First-principles data

HSE06-D3(BJ)//r²SCAN+rVV10 predicts that the ligand transfer F* + SiCl4 → Cl* + SiFCl3, which hands Cl to a top Mg atom (originally bonded to 5 F) on MgF₂(110) (1.58 nm² cell) (remark: not checked against measurements) has an adsorption energy before reaction (negative if bound) of -0.81 eV and an energy change from the separated reactants to the products as adsorbed, desorption not included of -0.47 eV.